Relaxed structures from a DFT study of an ordered monolayer of the carboxylic acid C7H6O2 (R-COOH → RCOO* + H*, R = phenyl, H* on a surface anion) on bare RuO2(110)

They can include metastable forms, forms that only their symmetry keeps from distorting, and reference structures, such as a clean host or a free molecule. Many lattices were held, and may come from another functional. Learned potentials proposed many of the starting structures, and made any amorphous part.

A slab (14 C, 12 H, 28 O and 12 Ru atoms), relaxed in rev-vdW-DF2 with the first 12 atoms held:
66
Lattice="5.1393 -3.4846 0 3.544 5.2269 0 0 0 36" pbc="T T F"
O 2.57 -1.742 1
O 0 0 1
Ru 3.855 -2.614 2.229
O 4.937 -1.017 2.229
Ru 1.285 -0.871 2.229
O 2.367 0.725 2.229
Ru 4.342 0.871 2.229
O 6.316 1.017 2.229
Ru 1.772 2.613 2.229
O 3.747 2.759 2.229
O 2.57 -1.742 3.457
O 0 0 3.457
O 4.341 0.87 4.15
O 1.773 2.614 4.15
Ru 2.57 -1.743 5.4
O 4.542 -1.601 5.391
Ru 0 0.001 5.4
Ru 5.626 0 5.384
O 1.97 0.142 5.392
O 6.711 1.602 5.392
Ru 3.057 1.742 5.384
O 4.144 3.343 5.392
O 6.914 -0.865 6.633
O 4.339 0.865 6.633
O 2.571 -1.738 7.336
O 3.543 5.224 7.337
Ru 3.855 -2.611 8.566
O 4.924 -1.009 8.576
Ru 1.286 -0.87 8.567
Ru 6.902 -0.874 8.575
O 2.384 0.729 8.581
Ru 4.351 0.878 8.576
O 6.328 1.014 8.575
O 3.729 2.76 8.579
O 2.606 -1.687 9.798
O 3.508 5.174 9.794
H 3.004 -1.132 10.638
O 6.719 -1.116 10.58
O 4.517 1.136 10.58
H 3.14 4.599 10.637
C 4.176 0.559 11.684
C 2.002 2.89 11.683
O 3.5 -0.504 11.767
O 2.747 3.907 11.765
H 0.955 0.421 11.886
H 6.084 2.445 11.89
C 1.047 0.9 12.857
C 4.649 1.23 12.93
C 1.555 2.202 12.929
C 5.671 2.183 12.861
H 3.463 -1.777 13.949
H 3.91 4.414 13.943
C 0.711 0.216 14.021
C 6.179 2.749 14.025
C 6.817 -0.659 14.176
H 3.296 0.167 14.227
H 7.183 0.365 14.228
C 4.112 0.885 14.176
C 6.438 -1.329 15.336
C 0.831 0.842 15.264
C 4.593 1.484 15.337
C 5.64 2.405 15.267
H 0.556 0.302 16.175
H 6.039 2.86 16.179
H 6.517 -0.821 16.301
H 4.149 1.223 16.301

A slab (14 C, 12 H, 28 O and 12 Ru atoms), relaxed in rev-vdW-DF2 with the first 12 atoms held:
66
Lattice="0.9744 6.9692 0 -5.1393 3.4846 0 0 0 36" pbc="T T F"
O 0 0 1
O -2.569 1.742 1
Ru -1.285 0.871 2.229
O -0.202 2.467 2.229
Ru -3.854 2.613 2.229
O -2.772 4.21 2.229
Ru -0.797 4.356 2.229
Ru -3.367 6.098 2.229
O -1.393 6.244 2.229
O -3.962 7.986 2.229
O 0 0 3.457
O -2.569 1.742 3.457
O -0.794 4.351 4.144
O -3.37 6.099 4.143
O -0.601 1.881 5.394
Ru 0.486 3.482 5.377
O -3.169 3.624 5.391
Ru -2.081 5.225 5.37
O -0.997 6.829 5.392
Ru 0.974 6.968 5.401
O -3.569 8.57 5.387
Ru -1.599 8.711 5.403
O -0.817 4.361 6.624
O -3.348 6.085 6.608
O 0.972 6.96 7.328
O -1.611 8.711 7.358
O -0.213 2.425 8.479
Ru -3.391 6.106 8.533
O -3.951 8.001 8.491
Ru -3.843 2.622 8.599
O -2.754 4.232 8.647
Ru -0.767 4.316 8.565
O -1.407 6.193 8.647
Ru -0.337 7.811 8.581
O -1.59 8.706 9.726
O 0.945 6.982 9.876
O -0.437 4.065 10.638
O -3.647 6.279 10.554
H 0.685 6.919 10.84
C -4.615 6.874 11.164
H -1.606 8.713 11.204
O -1.737 8.79 12.229
O -0.117 7.198 12.395
H -3.118 5.142 12.552
C -4.578 6.73 12.646
C -0.95 7.967 12.905
H -0.891 4.791 13.021
C -3.719 5.772 13.212
C -0.241 4.04 13.474
H -3.622 2.638 14.238
C -1.158 8.059 14.378
C -3.655 5.625 14.594
H 0.301 6.541 14.787
C -0.173 3.881 14.859
C -2.071 8.975 14.916
H -2.988 4.878 15.03
C -0.412 7.237 15.229
C -4.449 6.424 15.421
H -0.796 4.498 15.508
C -2.224 9.074 16.297
H -4.401 6.307 16.506
C -0.592 7.315 16.609
H -3.897 2.835 16.714
C -1.491 8.241 17.146
H -0.025 6.657 17.273
H -1.619 8.313 18.229

A slab (14 C, 12 H, 28 O and 12 Ru atoms), relaxed in rev-vdW-DF2 with the first 12 atoms held:
66
Lattice="5.1393 -3.4846 0 3.544 5.2269 0 0 0 36" pbc="T T F"
O 2.57 -1.742 1
O 0 0 1
Ru 3.855 -2.614 2.229
O 4.937 -1.017 2.229
Ru 1.285 -0.871 2.229
O 2.367 0.725 2.229
Ru 4.342 0.871 2.229
O 6.316 1.017 2.229
Ru 1.772 2.613 2.229
O 3.747 2.759 2.229
O 2.57 -1.742 3.457
O 0 0 3.457
O 6.909 -0.868 4.144
O 4.347 0.871 4.143
Ru 2.57 -1.741 5.406
O 4.542 -1.601 5.394
Ru 0.002 0.001 5.407
Ru 5.628 0.001 5.376
O 1.972 0.142 5.387
O 6.714 1.603 5.399
Ru 3.058 1.744 5.368
O 4.144 3.345 5.392
O 4.325 0.884 6.611
O 1.792 2.601 6.618
O 2.566 -1.728 7.334
O 0.019 0.002 7.362
O 4.926 -1.025 8.497
Ru 4.376 0.865 8.536
O 6.337 1.047 8.484
Ru 3.876 -2.612 8.586
Ru 1.29 -0.86 8.603
Ru 6.893 -0.846 8.553
O 2.401 0.758 8.645
O 3.737 2.736 8.633
O 0.004 -0.001 9.759
O 6.115 3.48 9.849
O 6.589 -0.627 10.603
O 4.688 0.693 10.578
H 2.562 -1.481 10.827
C 5.645 0.055 11.156
H 3.675 5.028 11.264
O 2.263 -0.976 12.291
O 3.639 4.964 12.301
C 5.648 0.114 12.643
H 4.245 1.745 12.708
C 1.221 -0.638 12.882
H 1.927 1.993 12.852
C 4.848 1.057 13.304
C 6.436 -0.776 13.384
C 1.169 -0.621 14.369
H 3.218 -1.252 14.527
H 7.799 1.768 14.486
C 4.833 1.102 14.697
C 6.398 -0.744 14.777
C 2.323 -0.969 15.084
C 3.548 4.974 15.054
H 4.217 1.843 15.211
C 5.596 0.193 15.433
H 1.858 2.033 15.355
C 3.537 4.98 16.448
C 2.315 -0.938 16.476
H 5.571 0.218 16.526
H 3.221 -1.192 17.03
H 7.761 1.765 16.981
C 1.147 -0.584 17.16
H 1.139 -0.57 18.253

A slab (14 C, 12 H, 28 O and 12 Ru atoms), relaxed in rev-vdW-DF2 with the first 12 atoms held:
66
Lattice="5.1393 -3.4846 0 3.544 5.2269 0 0 0 36" pbc="T T F"
O 2.57 -1.742 1
O 0 0 1
Ru 3.855 -2.614 2.229
O 4.937 -1.017 2.229
Ru 1.285 -0.871 2.229
O 2.367 0.725 2.229
Ru 4.342 0.871 2.229
O 6.316 1.017 2.229
Ru 1.772 2.613 2.229
O 3.747 2.759 2.229
O 2.57 -1.742 3.457
O 0 0 3.457
O 4.335 0.863 4.151
O 1.766 2.605 4.151
O 4.538 -1.607 5.4
Ru 5.622 -0.004 5.387
O 1.967 0.134 5.401
O 6.708 1.594 5.384
Ru 3.053 1.737 5.386
O 4.139 3.338 5.384
Ru 6.11 3.476 5.399
Ru 3.539 5.218 5.399
O 6.91 -0.87 6.637
O 4.342 0.871 6.637
O 6.093 3.453 7.335
O 3.525 5.193 7.336
O 4.905 -1.046 8.543
O 2.341 0.706 8.546
Ru 6.88 -0.896 8.575
Ru 4.317 0.841 8.575
O 6.288 0.99 8.614
Ru 7.383 2.586 8.561
O 3.712 2.723 8.618
Ru 4.815 4.328 8.562
O 6.084 3.428 9.799
O 3.515 5.171 9.797
O 6.688 -1.036 10.591
O 4.129 0.697 10.589
H 5.734 2.896 10.661
H 3.164 4.639 10.66
H 4.798 -2.014 11.718
C 6.946 -0.394 11.679
H 2.23 -0.274 11.705
C 4.378 1.344 11.677
O 7.795 0.536 11.804
O 5.223 2.277 11.803
C 5.079 -1.692 12.722
C 2.507 0.046 12.71
C 6.176 -0.834 12.876
C 3.604 0.903 12.869
H 7.039 2.462 13.682
H 4.465 4.198 13.663
C 4.355 -2.111 13.835
C 1.78 -0.376 13.82
C 3.958 1.348 14.147
C 6.534 -0.388 14.152
H 7.387 0.285 14.262
H 4.81 2.02 14.26
C 4.727 -1.683 15.105
C 2.149 0.05 15.092
C 5.816 -0.82 15.263
C 3.237 0.913 15.255
H 4.16 -2.01 15.982
H 1.58 -0.279 15.967
H 6.105 -0.481 16.262
H 3.523 1.249 16.256

A slab (14 C, 12 H, 40 O and 18 Ru atoms), relaxed in rev-vdW-DF2 with the first 18 atoms held:
84
Lattice="-1.5952 8.7116 0 -6.1137 -3.4846 0 0 0 36" pbc="T T F"
O 0 0 1
O -2.569 1.742 1
O -5.139 3.484 1
O -6.316 -1.017 2.229
Ru -4.341 -0.871 2.229
O -2.367 -0.726 2.229
Ru -1.285 0.871 2.229
O -4.937 1.017 2.229
Ru -3.854 2.613 2.229
O -2.772 4.21 2.229
Ru -6.424 4.356 2.229
Ru -0.797 4.356 2.229
O -5.341 5.952 2.229
Ru -3.367 6.098 2.229
O -1.393 6.244 2.229
O 0 0 3.457
O -2.569 1.742 3.457
O -5.139 3.484 3.457
O -4.338 -0.865 4.145
O -6.904 0.88 4.141
O -3.359 6.107 4.145
Ru -6.109 -3.478 5.398
Ru -3.053 -1.739 5.373
O -1.967 -0.132 5.4
Ru -5.627 0.007 5.374
O -4.537 1.604 5.394
Ru -2.566 1.752 5.401
O -0.596 1.89 5.378
O -7.102 3.348 5.402
Ru -5.133 3.487 5.405
O -3.164 3.635 5.375
Ru -2.073 5.23 5.374
O -5.732 5.37 5.385
O -4.353 -0.854 6.609
O -0.803 4.348 6.634
O -3.347 6.088 6.61
O -6.093 -3.442 7.339
O -2.536 1.808 7.332
O -5.121 3.494 7.34
Ru -4.283 -0.861 8.538
O -2.336 -0.67 8.462
O -5.325 5.954 8.496
Ru -3.374 6.149 8.538
Ru -6.879 0.91 8.579
Ru -1.245 0.92 8.595
O -4.884 1.024 8.57
Ru -3.822 2.648 8.589
Ru -6.432 4.382 8.584
O -1.402 6.264 8.582
O -6.267 -0.959 8.658
O -2.748 4.263 8.663
O -6.1 -3.462 9.685
O -2.54 1.756 9.881
O -5.162 3.492 9.913
H -5.626 2.796 10.451
O -4.017 -1.112 10.577
O -6.601 1.208 10.604
O -3.654 6.364 10.573
H -2.14 2.333 10.65
C -4.676 6.911 11.136
C -6.849 0.544 11.693
H -4.314 1.515 11.774
O -1.521 3.055 11.798
H -5.355 -1.841 12.579
C -4.795 6.714 12.601
C -4.79 1.5 12.757
C -6.1 1.021 12.893
H -2.667 6.49 12.893
C -4.468 -1.99 13.199
C -3.646 6.498 13.376
H -3.041 2.239 13.762
C -4.069 1.891 13.885
C -6.685 0.935 14.163
H -1.589 4.033 14.256
C -4.584 -2.201 14.571
C -3.769 6.314 14.751
H -5.573 -2.209 15.035
C -4.663 1.827 15.148
C -5.972 1.352 15.285
C -5.034 6.315 15.348
H -2.874 6.167 15.36
H -4.103 2.142 16.032
H -6.433 1.301 16.274
H -5.127 6.163 16.426

A slab (14 C, 12 H, 40 O and 18 Ru atoms), relaxed in rev-vdW-DF2 with the first 18 atoms held:
84
Lattice="7.7089 -5.2269 0 3.544 5.2269 0 0 0 36" pbc="T T F"
O 5.139 -3.485 1
O 2.57 -1.742 1
O 0 0 1
Ru 6.424 -4.356 2.229
O 7.507 -2.76 2.229
Ru 3.855 -2.614 2.229
O 4.937 -1.017 2.229
Ru 1.285 -0.871 2.229
Ru 6.911 -0.871 2.229
O 8.886 -0.725 2.229
O 2.367 0.725 2.229
Ru 4.342 0.871 2.229
O 6.316 1.017 2.229
Ru 1.772 2.613 2.229
O 3.747 2.759 2.229
O 5.139 -3.485 3.457
O 2.57 -1.742 3.457
O 0 0 3.457
O 6.905 -0.873 4.145
O 4.342 0.865 4.142
O 1.771 2.607 4.143
O 7.11 -3.35 5.392
Ru 8.193 -1.747 5.369
O 4.536 -1.603 5.398
O 9.28 -0.146 5.385
Ru 5.62 0.001 5.38
O 1.97 0.138 5.39
O 6.708 1.601 5.396
Ru 3.06 1.734 5.373
Ru 8.681 1.739 5.402
O 4.14 3.336 5.382
Ru 6.109 3.482 5.409
Ru 3.542 5.219 5.398
O 6.896 -0.868 6.608
O 4.336 0.874 6.642
O 1.788 2.596 6.604
O 8.665 1.74 7.347
O 3.539 5.202 7.322
O 6.098 3.477 7.354
O 7.493 -2.804 8.489
Ru 9.444 -2.609 8.525
Ru 6.937 -0.915 8.534
O 8.896 -0.725 8.481
O 4.956 -1.024 8.59
O 2.351 0.736 8.608
Ru 4.328 0.852 8.594
Ru 9.945 0.861 8.586
O 6.296 0.966 8.628
Ru 7.398 2.585 8.606
O 3.722 2.738 8.638
Ru 4.807 4.361 8.588
O 8.676 1.709 9.702
O 6.082 3.451 9.821
O 11.223 0.004 9.952
O 9.159 -2.398 10.58
O 7.217 -1.136 10.581
O 4.257 0.622 10.607
H 3.11 4.584 10.572
H 5.596 2.985 10.654
C 8.125 -1.856 11.138
C 4.45 1.296 11.686
O 4.898 2.479 11.752
H 3.835 -1.322 11.97
H 1.164 1.166 12.469
C 7.968 -2.104 12.59
C 3.832 -0.797 12.926
H 7.014 -0.206 12.972
C 4.128 0.573 12.952
C 8.4 -3.327 13.125
C 7.351 -1.148 13.409
C 3.556 -1.47 14.114
H 6.877 2.688 14.088
C 4.145 1.265 14.172
H 4.365 2.334 14.171
C 8.191 -3.598 14.476
C 7.179 -1.412 14.766
H 0.799 0.669 14.889
C 7.589 -2.639 15.296
C 3.571 -0.781 15.33
H 6.706 -0.666 15.407
C 3.863 0.587 15.357
H 3.356 -1.311 16.261
H 3.863 1.129 16.306
H 7.434 -2.852 16.357

A slab (14 C, 12 H, 40 O and 18 Ru atoms), relaxed in rev-vdW-DF2 with the first 18 atoms held:
84
Lattice="-1.5952 8.7116 0 -6.1137 -3.4846 0 0 0 36" pbc="T T F"
O 0 0 1
O -2.569 1.742 1
O -5.139 3.484 1
O -6.316 -1.017 2.229
Ru -4.341 -0.871 2.229
O -2.367 -0.726 2.229
Ru -1.285 0.871 2.229
O -4.937 1.017 2.229
Ru -3.854 2.613 2.229
O -2.772 4.21 2.229
Ru -6.424 4.356 2.229
Ru -0.797 4.356 2.229
O -5.341 5.952 2.229
Ru -3.367 6.098 2.229
O -1.393 6.244 2.229
O 0 0 3.457
O -2.569 1.742 3.457
O -5.139 3.484 3.457
O -4.332 -0.859 4.144
O -6.904 0.882 4.144
O -3.358 6.11 4.141
Ru -6.105 -3.478 5.404
Ru -3.047 -1.737 5.374
O -1.962 -0.133 5.406
Ru -5.621 0.008 5.373
O -4.534 1.614 5.404
Ru -2.562 1.753 5.399
O -0.589 1.89 5.381
O -7.104 3.35 5.397
Ru -5.132 3.498 5.402
O -3.163 3.637 5.375
Ru -2.079 5.238 5.373
O -5.731 5.38 5.372
O -4.322 -0.877 6.609
O -0.808 4.375 6.61
O -3.369 6.094 6.632
O -6.085 -3.461 7.339
O -2.535 1.804 7.34
O -5.093 3.563 7.332
O -6.297 -0.996 8.513
Ru -4.347 -0.804 8.536
Ru -6.842 0.904 8.538
O -4.892 1.09 8.454
O -2.375 -0.685 8.559
Ru -1.281 0.91 8.584
Ru -3.799 2.68 8.597
Ru -6.38 4.403 8.588
Ru -3.332 6.154 8.575
O -1.339 6.271 8.571
O -2.71 4.288 8.668
O -5.314 6.022 8.661
O -2.55 1.771 9.691
O -0.006 0.014 9.915
O -5.092 3.518 9.874
H -2.062 8.015 10.439
O -4.633 -0.586 10.58
O -6.53 0.743 10.574
O -3.149 6.524 10.594
H -4.724 4.105 10.656
C -5.585 0.077 11.141
C -3.666 6.041 11.687
H -2.057 0.051 11.799
O -4.295 4.962 11.792
C -5.59 0.081 12.624
H -4.749 -1.903 12.77
C -1.882 -0.414 12.773
H -6.459 2.055 12.755
C -3.461 6.899 12.892
C -5.1 -1.031 13.325
C -6.078 1.199 13.317
H -1.781 1.469 13.815
C -1.745 0.381 13.909
C -3.309 6.303 14.15
H -3.316 5.213 14.226
C -5.094 -1.019 14.717
C -6.042 1.213 14.71
C -1.565 -0.214 15.16
H -4.724 -1.89 15.261
H -6.399 2.093 15.251
C -3.142 7.105 15.279
C -5.552 0.105 15.409
H -1.447 0.413 16.047
H -3.006 6.642 16.259
H -5.526 0.119 16.502

A slab (14 C, 12 H, 40 O and 18 Ru atoms), relaxed in rev-vdW-DF2 with the first 18 atoms held:
84
Lattice="-1.5952 8.7116 0 -6.1137 -3.4846 0 0 0 36" pbc="T T F"
O 0 0 1
O -2.569 1.742 1
O -5.139 3.484 1
O -6.316 -1.017 2.229
Ru -4.341 -0.871 2.229
O -2.367 -0.726 2.229
Ru -1.285 0.871 2.229
O -4.937 1.017 2.229
Ru -3.854 2.613 2.229
O -2.772 4.21 2.229
Ru -6.424 4.356 2.229
Ru -0.797 4.356 2.229
O -5.341 5.952 2.229
Ru -3.367 6.098 2.229
O -1.393 6.244 2.229
O 0 0 3.457
O -2.569 1.742 3.457
O -5.139 3.484 3.457
O -4.349 -0.88 4.145
O -0.804 4.348 4.141
O -3.37 6.092 4.145
O -1.977 -0.144 5.384
Ru -5.635 -0.004 5.375
O -4.544 1.591 5.376
Ru -2.575 1.739 5.403
O -0.606 1.878 5.4
O -7.111 3.336 5.38
Ru -5.142 3.474 5.403
O -3.171 3.622 5.393
Ru -2.082 5.22 5.374
O -5.741 5.358 5.401
Ru -4.656 6.966 5.374
Ru -1.599 8.704 5.398
O -4.363 -0.862 6.612
O -6.906 0.878 6.635
O -3.357 6.08 6.61
O -2.586 1.735 7.335
O -5.169 3.42 7.335
O -1.614 8.671 7.339
Ru -4.334 -0.919 8.54
O -2.384 -0.724 8.49
O -5.372 5.901 8.465
Ru -3.424 6.091 8.538
O -6.307 -1.035 8.587
Ru -1.276 0.848 8.585
Ru -3.878 2.578 8.589
O -2.824 4.206 8.572
Ru -6.462 4.31 8.592
Ru -0.828 4.32 8.58
O -4.96 0.966 8.661
O -1.441 6.189 8.655
O -1.609 8.687 9.684
O -2.544 1.732 9.92
O -5.167 3.468 9.872
H -2.081 2.427 10.459
O -4.04 -1.116 10.576
H -5.566 2.892 10.644
O -1.109 4.024 10.605
O -3.678 6.363 10.576
C -2.992 -1.62 11.13
H -3.41 3.735 11.742
C -0.871 4.7 11.69
O -6.189 2.181 11.793
H -2.25 7.156 12.459
C -2.799 -1.31 12.567
C -2.956 3.779 12.734
H -4.899 -0.965 12.935
C -1.646 4.255 12.885
C -3.097 7.399 13.103
C -3.897 -0.97 13.371
H -4.73 3.083 13.722
C -3.704 3.429 13.858
C -1.089 4.378 14.165
H -6.187 1.281 14.267
C -2.903 7.741 14.439
C -3.695 -0.656 14.713
H -1.891 7.756 14.851
C -3.138 3.532 15.131
C -2.402 -0.65 15.246
H -4.551 -0.412 15.348
C -1.83 4.002 15.283
H -3.721 3.252 16.011
H -2.247 -0.389 16.296
H -1.39 4.083 16.28

A slab (7 C, 6 H, 26 O and 12 Ru atoms), relaxed in rev-vdW-DF2 with the first 12 atoms held:
51
Lattice="0.9744 6.9692 0 -5.1393 3.4846 0 0 0 36" pbc="T T F"
O 0 0 1
O -2.569 1.742 1
Ru -1.285 0.871 2.229
O -0.202 2.467 2.229
Ru -3.854 2.613 2.229
O -2.772 4.21 2.229
Ru -0.797 4.356 2.229
Ru -3.367 6.098 2.229
O -1.393 6.244 2.229
O -3.962 7.986 2.229
O 0 0 3.457
O -2.569 1.742 3.457
O -0.795 4.349 4.142
O -3.373 6.098 4.142
O -0.601 1.88 5.393
Ru 0.487 3.483 5.375
O -3.17 3.623 5.392
Ru -2.084 5.224 5.366
O -1 6.827 5.385
Ru 0.972 6.966 5.401
O -3.565 8.568 5.387
Ru -1.596 8.709 5.399
O -0.81 4.377 6.613
O -3.35 6.081 6.611
O -1.597 8.709 7.331
O 0.965 6.956 7.354
O -0.215 2.456 8.473
Ru -0.767 4.344 8.541
Ru -3.392 6.109 8.54
O -3.944 7.995 8.502
Ru -3.845 2.634 8.606
O -2.739 4.231 8.647
Ru -0.318 7.825 8.606
O -1.423 6.22 8.658
O -0.001 0 9.686
O -2.562 1.756 9.985
H -2.106 2.426 10.54
O -0.494 4.075 10.606
O -3.668 6.339 10.585
C -4.58 7.041 11.151
H -2.311 6.78 12.558
C -4.405 7.29 12.606
H -1.317 4.404 12.917
C -3.141 7.11 13.187
C -0.342 4.254 13.385
C -2.956 7.384 14.541
C -0.156 4.501 14.744
H -1.966 7.269 14.987
C -4.034 7.815 15.321
H -0.998 4.833 15.355
H -3.888 8.022 16.384

A slab (7 C, 6 H, 26 O and 12 Ru atoms), relaxed in rev-vdW-DF2 with the first 12 atoms held:
51
Lattice="5.1393 -3.4846 0 3.544 5.2269 0 0 0 36" pbc="T T F"
O 2.57 -1.742 1
O 0 0 1
Ru 3.855 -2.614 2.229
O 4.937 -1.017 2.229
Ru 1.285 -0.871 2.229
O 2.367 0.725 2.229
Ru 4.342 0.871 2.229
O 6.316 1.017 2.229
Ru 1.772 2.613 2.229
O 3.747 2.759 2.229
O 2.57 -1.742 3.457
O 0 0 3.457
O 4.339 0.875 4.141
O 1.776 2.611 4.143
Ru 5.139 -3.482 5.403
O 4.54 -1.599 5.382
Ru 5.628 -0.001 5.364
O 1.972 0.138 5.397
O 6.711 1.601 5.385
Ru 3.055 1.742 5.375
O 4.143 3.345 5.399
Ru 6.115 3.483 5.402
O 6.89 -0.861 6.615
O 4.358 0.853 6.606
O 6.125 3.472 7.335
O 5.121 -3.462 7.357
O 2.361 0.699 8.502
Ru 4.314 0.881 8.527
O 3.755 2.764 8.48
O 6.283 0.989 8.648
Ru 1.789 2.591 8.554
Ru 7.39 2.61 8.631
Ru 4.811 4.354 8.587
O 4.943 -0.986 8.652
O 3.545 5.215 9.691
O 6.087 3.486 9.988
O 4.03 1.12 10.59
O 2.068 2.344 10.6
H 5.63 2.825 10.553
C 2.975 1.618 11.146
H 4.053 -0.445 12.475
C 2.793 1.301 12.586
H 6.61 -0.519 12.951
C 3.423 0.168 13.123
C 1.957 2.091 13.388
C 3.204 -0.177 14.455
C 1.766 1.755 14.727
H 3.671 -1.076 14.866
C 2.382 0.618 15.259
H 6.269 -1.105 15.358
H 2.217 0.348 16.304
